First-principles data

formula & space group & system & theory & remark & result \\
\hline
CGe3Si3Sn & #25 & neutral tin-on-silicon antisite (next to 2 C), 32-atom supercell, referenced to the pure elements & PET-OMat-S (machine-learned potential) & - & formation energy -0.03 eV \\
zinc selenide (ZnSe) & - & (11-20) slab, thickness ~8 Å, S replacing the outermost Se atoms & PBE & - & E_vac − E_CBM 3.89 eV \\
Fe3Pt & - & (111) slab, thickness ~8 Å, Ni replacing the outermost Pt atoms & PBEsol & - & density of electronic states g(E) within roughly 0.2 eV on either side of the Fermi level 1.260 states/eV per atom; spin polarization around the Fermi energy -68.31 %; maximum local spin moment 2.792 μB \\
C40 niobium disilicide & #181 & (0001) face, film 11.0 angstroms in thickness & r²SCAN & - & average distance from each atom to its closest neighbor 2.577 Å; slab thickness d between the centres of the outermost atoms 8.838 Å; minimum distance between any two atoms 2.551 Å \\
Mo4S3Te5 & Pm & sheet, 2 layers & PBE+D3(BJ) & - & density of electronic states g(E) within roughly 0.2 eV on either side of the Fermi level 0.331 states/eV per atom \\
TiS2 & I41/amd & Nb substituting for Ti, 1 in 8 & PBEsol & - & computed occupied-unoccupied gap 0.000 eV \\
chalcopyrite zinc tin phosphide & - & (1 1 0) face, film 5.9 angstroms in thickness & PBE & doubtful: it includes the strain energy of another functional's geometry & surface energy γ 0.78 J m-2 \\
3R-molybdenum disulphide & - & 2D sheet, N = 3 layers & LDA (VWN) & - & hole conductivity effective mass (directional harmonic mean) 0.748 mₑ \\
ordered WSe1.5Te0.5 & #8 & - & r2SCAN+rVV10 & - & computed largest spacing between adjacent energy levels near the Fermi level 1.066 eV; computed occupied-unoccupied gap 1.066 eV \\
C4Ge5Si4Sn3 & #8 & - & LAK & - & density of electronic states g(E) within roughly 0.4 eV on either side of the Fermi level 0.260 states/eV per atom \\
CHfN2Zr2 & #156 & neutral vacancy on the zirconium sublattice (next to 3 C and 3 N), 24 atoms/cell & r²SCAN & - & density of electronic states g(E) within roughly 0.4 eV on either side of the Fermi level 0.167 states/eV per atom \\
ordered AlAs0.25P0.75 & #215 & - & PBE & - & compression modulus 79 GPa \\
CoNiSi2 & P21 & (001) surface, 8.8 Å film & revPBE & doubtful: it includes the strain energy of another functional's geometry & surface energy γ 1.20 J m-2 \\
Ga2InO6Sc & #146 & neutral vacancy on the gallium sublattice (site 2 of 2), 40-atom supercell, referenced to the pure elements & SCAN & doubtful: it includes the strain energy of another functional's geometry & formation energy 9.22 eV \\
tetragonal germania & - & substitutional iron impurity at the germanium site, 1 in every 8 substituted & r2SCAN+rVV10 & doubtful: it includes the strain energy of another functional's geometry & substitution energy 1.65 eV \\
cadmium tin arsenide (CdSnAs2) & #166 & (11-20) face, film 7.9 angstroms in thickness & PET-OMAD-S (machine-learned potential) & - & surface energy γ 0.58 J m-2 \\
Mg5O7Zn2 & #12 & substitutional copper impurity at the magnesium site (site 1 of 3), doped with 20% copper & PBE+U+D3 & - & total magnetization of the cell 1 μB; maximum local spin moment 0.678 μB \\
CoRuSi2 & #123 & - & PET-OMat-S (machine-learned potential) & without LO-TO splitting & highest phonon wavenumber at q = 0 (without LO–TO splitting) 454 cm^-1 \\
SSc2SeTe & - & 2D sheet & HSE06 & doubtful & ionization energy 6.07 eV \\
Hg5SSe2Te2 & #160 & (11-20) face, film 4.4 angstroms in thickness & PBEsol & - & ionization energy 5.21 eV \\
CdPbSSe & #160 & (11-20) face, film 10.6 angstroms in thickness & PET-MAD-S 1.6 (machine-learned potential) & - & surface energy γ 0.34 J m-2 \\
K3GaO3 & C2/m & Rb substituting for K (6-fold site), 1 in 12 & r²SCAN & doubtful: it includes the strain energy of another functional's geometry & substitution energy 0.24 eV \\
LaPd2Zn & #194 & neutral interstitial carbon, 32-atom supercell, referenced to the pure elements & PBEsol & - & formation energy 2.27 eV \\
Bi2S3 & - & Sb substituting for S (3-fold site) in a sheet, 1 in 18 & r²SCAN & doubtful & ionization energy 5.76 eV \\